Computed values

We ran HSE06 on LaLu3W6O24 [P1] (remark: doubtful: it includes the strain energy of another functional's geometry) and found that its mixing enthalpy with respect to C2/c La2W3O12 and C2/c Lu2W3O12 is 7.474 meV per atom. We ran LDA on La3LuW6O24 [P1] (remark: doubtful: it includes the strain energy of another functional's geometry) and found that its mixing enthalpy with respect to C2/c La2W3O12 and C2/c Lu2W3O12 is 7.162 meV per atom.